Formula; Case; Theory; Remark; ¹⁷O QCC (C_Q) [MHz]; EFG asymmetry parameter η
amorphous InGaZnO4 quenched at 270 K/ps; "O atom (bonded to 2 In and 2 Zn; 3.65 Å from the defect) at an O vacancy holding one H (charge +1; as H on metal; the missing O was bonded to 1 In and 3 Zn; nearest metals Zn at 1.9 Å, Zn at 1.9 Å, Zn at 2.3 Å, In at 2.4 Å and Ga at 3.6 Å)"; DFT (r2SCAN); "such values missed their lab check; a learned potential made the glass"; 1.74; 0.63